Simulation summary

Crystal	Space group	System	Method	Remark	Result
RuTi	Pm-3m	dissolved Ca, rich limits set by the pure elements or spontaneous vacancies, ignoring other compounds	r2SCAN	this method missed its lab check; may not be converged with the cell's size; this route is in doubt	equilibrium activation energy for diffusion by the Ru vacancy mechanism, relative to its most stable site (Ru-rich limit) 10.49 eV; Ru-rich equilibrium activation enthalpy of diffusion via V_Ti, with its most stable site as the zero of energy 4.74 eV; Ti-rich equilibrium activation enthalpy of diffusion via V_Ru, with its most stable site as the zero of energy 5.40 eV; equilibrium activation energy for diffusion by the Ti vacancy mechanism, relative to its most stable site (Ti-rich limit) 6.43 eV
RuAl	Pm-3m	dissolved Sc, rich limits set by the pure elements or spontaneous vacancies, ignoring other compounds	PBEsol on r2SCAN geometries	the same calculation in r2SCAN missed its lab check; this route is in doubt	equilibrium activation energy for diffusion by the Ru vacancy mechanism, relative to its most stable site (Ru-rich limit) 5.20 eV; Ru-rich equilibrium activation enthalpy of diffusion via V_Al, with its most stable site as the zero of energy 5.74 eV; Al-rich equilibrium activation enthalpy of diffusion via V_Ru, with its most stable site as the zero of energy 2.64 eV; equilibrium activation energy for diffusion by the Al vacancy mechanism, relative to its most stable site (Al-rich limit) 8.20 eV